DFT results

- interstitial H in amorphous In-Sb oxide (In:Sb = 5:1), charge -1, with H bonded to In at 1.85 Å, In at 1.88 Å, and 2.29 Å from the nearest O: r²SCAN (remark: a learned potential made the glass; this method's wavenumbers just missed their lab check) frequency of the highest harmonic H mode 1528 cm⁻¹, net atomic charge of H from Bader analysis -0.43 e
- interstitial H in amorphous In-Si oxide (In:Si = 5:1), charge -1, with H bonded to In at 1.78 Å, In at 2.33 Å, and 2.50 Å from the nearest O: r²SCAN (remark: a learned potential made the glass; this method's wavenumbers just missed their lab check) frequency of the highest harmonic H mode 1577 cm⁻¹, net atomic charge of H from Bader analysis -0.42 e
- H interstitial in 1:1:1 (In:Sn:Zn) amorphous In-Sn-Zn oxide, total charge -1, r(H–Sn) = 1.84 Å, r(H–In) = 2.28 Å, r(H···O) = 2.45 Å to the nearest O: r²SCAN (remark: a learned potential made the glass; this method's wavenumbers just missed their lab check) frequency of the highest harmonic H mode 1405 cm⁻¹, net atomic charge of H from Bader analysis -0.42 e
- interstitial hydrogen in amorphous SnO₂, H bound to a pair of Sn atoms at distances of 1.83 and 2.06 Å, q = -1, no O closer to H than the one at 2.61 Å: r²SCAN (remark: a learned potential made the glass; this method's wavenumbers just missed their lab check) frequency of the highest harmonic H mode 1462 cm⁻¹, net atomic charge of H from Bader analysis -0.44 e